DFT results

[HSE06 ΔSCF on r2SCAN geometries] a-InGaO (In:Ga = 1:2), O atom (of those within 4 Å) whose 1s level changes most at interstitial H (charge -1) (remark: not checked against measurements; a learned potential made the glass; some sites include a lasting rearrangement of the glass; most sites probably have a lower form): site-to-site variation (1σ) in the O 1s core-level shift across 8 sites = 0.57 eV